Computed values

We ran DFT-PBEsol on AuKORb2 in P4/mmm and found that its calculated bandgap energy is 0.17 eV.
When a sheet of WS2 is calculated with DFT (LDA), the calculated bandgap energy is 1.91 eV.